GGA-PBE predicts that Hf incorporated on the Ti sublattice (Hf_{Ti}) in C54-TiSi2 (1/12 substitution) has an electronic DOS in a window of about ±0.4 eV centered on the Fermi energy of 0.366 states/eV per atom.

SevenNet-l3i5 (machine-learned potential) gives Sn4GeSeTe4 [R3m] a volume per atom of 31.3 Å³ per atom.

GFN1-xTB (tight binding) predicts that Se substituting for S (site 1 of 4) in Mo3ReS8 [Pmm2] (1 in 16) (remark: doubtful: it relaxed to a cell whose proportions differ from the given one's by over 8%) has an electronic DOS in a window of about ±0.4 eV centered on the Fermi energy of 0.240 states/eV per atom.

PW91 predicts that the (0001) surface plane of CoIr2 [P-3m1, #164] (6.4 Å thin film) has a work function of 5.35 eV.

PET-MAD-S 1.6 (machine-learned potential) gives Y3BiCl12 [Im-3m, #229] an E_f of -2.19 eV/atom.

GGA-PBEsol predicts that InGaO3 [R-3, #148] has a theoretical band-gap energy of 1.74 eV. In the lab, InGaO3 (β-Ga2O3 type, C2/m) shows a band gap of 3.3 eV (approximate).

HSEsol gives CdZn5S3Se3 [Cm, #8] a theoretical band-gap energy of 2.23 eV.

GGA-PBEsol gives the (010) surface of RuCoNi [P21/m] (3.8 Å film) an average nearest-neighbor distance ⟨dNN⟩ of 2.360 Å, a film thickness measured between the outermost atomic centers of 2.385 Å and a min. internuclear distance of 2.295 Å.